Simulation summary

trigonal GeSSe (No. 156) by PBE+D3(BJ) → cell length a 3.509 Å, cell length c 5.820 Å, mass per unit volume 4.915 g/cm3, mean NN distance 2.479 Å, mean interlayer spacing ⟨d⟩ 5.820 Å [observed: GeSSe (α): density 4 g/cm³]
Zr2CSn MAX phase (P63/mmc), neutral C interstitial, 32-atom cell, from the pure elements by GGA-PBEsol → defect formation enthalpy ΔHf 2.40 eV
monoclinic GeSiN₂O (No. 8) by GGA-PBE → calculated direct gap Eg,dir 3.727 eV
Li2TaNbO6 (R3) by GGA-PBE → volume per atom 10.9 A^3/atom